DFT results

BaIn2O4 [I41/amd], N substituting for O, 1 in 16 / SevenNet-0+D3(BJ) (machine-learned potential) / substitution energy 4.5 eV
NiCo₃(100) surface [Pmmn], t_film = 7.9 Å / HSE12s (remark: doubtful: the cells may be in different spin or electronic states, so their differences needn't come from the stated change) / magnetic moment 1.8 μB/atom
Zr3Ge2SiN8 [Imm2], neutral N vacancy (next to 1 Ge and 3 Zr), 28-atom cell / HISS / calculated max. energy gap near E_F 0.358 eV / calculated energy gap between occupied and unoccupied states 0.000 eV
Ag₃Pt(112̄0) surface [R3̄m], t_film = 8.4 Å / HSE / calculated electronic band gap 0.0 eV
Bi2In2Sb2Te9 [Cm], sheet, 2 layers / HSE06+D3(BJ) / calculated lowest direct bandgap 0.536 eV
ordered Mg₀.₅Zn₀.₅Mn₂Se₃ [Amm2] / SevenNet-0 (machine-learned potential) / heat of formation -0.5 eV/atom
AgYCaS₃ [C2/m], P_S (next to 4 Ag and 2 Y), 1 out of 18 / GGA-PBEsol (remark: doubtful: it relaxed to a cell whose proportions differ from the given one's by over 8%) / substitution energy 1.5 eV
SnZn₂Sc₂(100) surface [P4/mbm], t_film = 6.8 Å / HSE / calculated electronic band gap 0.0 eV